When Cr2B (Fddd) is measured, the work function is 2.46 eV (extrapolated to 0 K from linear high-temperature dependence). DFT-r2SCAN gives a (010)-oriented surface of orthorhombic Cr<sub>2</sub>B a workfunction of 3.95 eV.
DFT-r2SCAN gives a (113)-oriented surface of Pt<sub>5</sub>AgSi in P4/mmm a workfunction of 5.23 eV.
DFT-r2SCAN gives the (211) surface of TiAs2 in Pnnm a workfunction of 4.52 eV.
r2SCAN+rVV10 predicts that a (010)-oriented surface of ScMg<sub>5</sub>Ga<sub>2</sub> in Immm has a workfunction of 3.32 eV.
DFT-r2SCAN predicts that the (30-2) surface of Hf3Zr2Si4 in P21/c has a workfunction of 3.88 eV.
In experiments on Bi (R-3m), the work function is 4.25 eV (photoelectric). r2SCAN+rVV10 gives a (001)-oriented surface of Bi-II a workfunction of 4.04 eV.
RPBE gives a (10-12)-oriented surface of delta-AuSn a workfunction of 4.37 eV.
DFT-r2SCAN gives a (10-10)-oriented surface of NbMn<sub>2</sub> Laves phase a workfunction of 4.02 eV.
r2SCAN+rVV10 predicts that a (01-12)-oriented surface of Sc<sub>2</sub>C in P-3m1 has a workfunction of 3.15 eV.
DFT-r2SCAN predicts that a (201)-oriented surface of MgNi<sub>2</sub>P in Pnma (no spin) has a workfunction of 4.35 eV.
r2SCAN+rVV10 gives a (101)-oriented surface of In<sub>4</sub>SbTe<sub>3</sub> in I4/mmm a workfunction of 4.41 eV.
r2SCAN+D4 predicts that the (110) surface of Y3ZnC3 in P4/mmm has a workfunction of 3.71 eV.